| Crystal | System | Method | Remark | Result |
|---|---|---|---|---|
| hexacoordinate site on the (011̄2) face of GaF₃ | reaction GaCl2* + F* + SiCl4(g) → GaCl3* + SiFCl3(g) at a top Ga atom (originally bonded to 6 F), in-plane supercell area: 2.01 nm2 | r2SCAN+rVV10 | not checked against measurements; a state may be metastable | energy change on ligand uptake 0.08 eV |
| (010)-oriented β-Ga₂O₃ with a hydroxylated surface, 5.8 terminal and 5.8 bridge-bonded OH per nm² | reaction (O)2GaMe* + H2O → (O)2Ga(OH)* + CH4 (co-reactant's ligand exchange; following O-H* + GaMe3 → O-GaMe2* + CH4 and then O-H* + O-GaMe2* → (O)2GaMe* + CH4; the grafted Ga is bonded to two O and two OH of the surface), 1.37 nm² simulation cell | r2SCAN+rVV10 | not checked against measurements | adsorption energy before reaction (negative if bound) -1.21 eV; reaction energy from separated reactants to separated products -0.51 eV; E(separated products, best site found) − E(separated reactants) -0.86 eV; energy of the adsorbed products relative to the separated reactants, before desorption -0.77 eV; desorption energy of the gaseous product 0.27 eV |